DFT results

film of BaO₂ (110) on BaTiF₆ (112̄0); r2SCAN+rVV10; separation work: 0.431 J/m²; minimum distance across the interface d_min: 2.59 Å; interface dipole potential: -1.52 eV
film of Al (111) on Ti₃SiC₂ (0001); r2SCAN+rVV10; separation work: 3.65 J/m²; minimum distance across the interface d_min: 2.67 Å; Φ(Al) − Φ(Ti₃SiC₂): -0.722 eV
Pmc21 AlInN2(010) [wurtzite (10-10)] on P4/nmm CaHBr(001); r2SCAN+rVV10; separation work: 0.327 J/m²; minimum distance across the interface d_min: 3.04 Å; interface dipole potential: 0.579 eV
I4/mmm K2MgH4(001) on R3m InSe(0001); r2SCAN+rVV10; separation work: 0.193 J/m²; minimum distance across the interface d_min: 3.30 Å; interface dipole potential: -0.553 eV
film of La₂TiO₅ (001) on InSe (0001) [P6̄m2]; r2SCAN+rVV10; separation work: 0.212 J/m²; minimum distance across the interface d_min: 3.28 Å; interface dipole potential: -0.601 eV
film of Ni₂Si (001) on MgO (100); r2SCAN+rVV10 (remark: this method failed a lab check: work of separation); separation work: 1.13 J/m²
film of Cu (111) on TmN (100), lattice match 2; r2SCAN+rVV10 (remark: this method failed a lab check: work of separation); separation work: 1.56 J/m²
double-layer NiPS₃; r2SCAN+rVV10 (remark: this method failed a lab check: work of separation); interfacial work of separation: 0.278 J/m²
P42/mnm MgF2(101) on P-3m1 CaMg2Bi2(0001), fit 2; r2SCAN+rVV10; separation work: 0.627 J/m²; minimum distance across the interface d_min: 2.03 Å; interface dipole potential: -0.345 eV
β-gallia-type Al₂O₃ (100)–Pb (111) interface; r2SCAN+rVV10 (remark: this method failed a lab check: a work of adhesion's change between two substrates); ideal work of separation (W_sep): 0.370 J/m²; Wad (capped at 2γ_metal): 0.374 J/m²; contact angle (CA): 101 deg; vs lab value: Pb on Al2O3 (α): work of adhesion 0.19 J/m² ((0001) face, liquid metal, in Ar + H2, sessile drop contact angle)
film of MnPt (110) on Zr₂Ni (211); r2SCAN+rVV10; separation work: 4.15 J/m²; minimum distance across the interface d_min: 2.39 Å; Φ(MnPt) − Φ(Zr₂Ni): 0.560 eV
film of Al (111) on VH₂ (111); r2SCAN+rVV10; separation work: 1.84 J/m²; minimum distance across the interface d_min: 1.86 Å; Φ(Al) − Φ(VH₂): -0.391 eV
film of Au (110) on ZnSe (110); r2SCAN+rVV10 (remark: this method failed a lab check: work of separation); separation work: 0.877 J/m²
BaWO₄ (101)–Mo (110) interface; r2SCAN+rVV10 (remark: this method failed a lab check: a work of adhesion's change between two substrates); ideal work of separation (W_sep): 0.680 J/m²; Wad (capped at 2γ_metal): 0.675 J/m²; contact angle (CA): 143 deg
film of ZrB₂ (0001) on Pt (111); r2SCAN+rVV10; separation work: 6.05 J/m²; minimum distance across the interface d_min: 2.56 Å; Φ(ZrB₂) − Φ(Pt): -1.18 eV
P63/mmc MoTe2(0001) on I-42d CuBSe2(101), fit 2; r2SCAN+rVV10; separation work: 0.394 J/m²; minimum distance across the interface d_min: 2.62 Å; interface dipole potential: -0.397 eV